Q: What does PBEsol (partly with r2SCAN force constants) + T-matrix and Boltzmann transport give for $\mathrm{Nb_{C}}$ in 4H-silicon carbide (4H polytype, quasi-cubic (k) C site, charge +2, 1 unpaired electron, Nb relaxed off the site, no free-carrier scattering, 1e20 defects/cm³, averaged over directions) (remark: the same calculation in r2SCAN missed its lab check on dopants that give free carriers; the defect's scattering is probably a little low; leaves out scattering by the defect's spin or reorientation; from a small supercell, whose images affect the defect strongly)?
A: The κ$_{ph}$ at 300 K for a 20 nm phonon-boundary scattering length is 19.5 W/(m·K), the κ$_{ph}$ at 300 K for a 100 nm phonon-boundary scattering length is 34.2 W/(m·K) and the κ$_{ph}$ at 300 K for a 1000 nm phonon-boundary scattering length is 54.2 W/(m·K).